Simulation summary

## Nb4P2BN in P-3m1, superlattice with 1/1 periodicity
DFT-PBEsol results
ΔH_f: -1.0 eV per atom

## ordered CaSnAs0.5P0.5 in P4mm
DFT (LDA) results
B_0: 52 GPa

## MoPt3 in Pm-3m
PBEsol+DMFT results
computed band-gap energy: 0.0 eV

## trinickel carbide (Ni3C) in P6322
DFT (LDA) results
ΔH_f: 0.0 eV per atom
experimental value: Ni3C (R-3c): formation enthalpy = 38.5 kJ/mol (298 K)

## NbIrNi4 in F-43m
DFT (r2SCAN) results
lattice parameter a: 6.600 Å
crystallographic density D_x: 12.01 g/cc
nearest-neighbor distance averaged over all atoms: 2.461 Å
avg. distance from Ir to its 16 NNs: 2.766 Å

## W3Pb in Pm-3n
AM05 results
DOS near E_F (about ±0.4 eV): 0.559 states/eV per atom

## BaBiN3 in Pm-3m
r2SCAN+SOC results
DOS near E_F (about ±0.4 eV): 0.999 states/eV per atom

## Hf3Sn in Pm-3n
PET-OMat-S (machine-learned potential) results
atomic volume: 22 Å^3/atom